First-principles data

compound	symmetry	system	method	activation energy for lithium vacancy hopping [eV]
antifluorite Li2O	-	ion: Li, by: vacancy, directions: 1	r2SCAN (on a learned potential's structures, which DFT didn't relax again where its forces were small, with any size correction from that potential's own relaxations)	0.28
Li2Cr3VO8	R-3m, No. 166	-	r2SCAN+U (on a learned potential's structures, which DFT didn't relax again where its forces were small, with any size correction from that potential's own relaxations)	0.27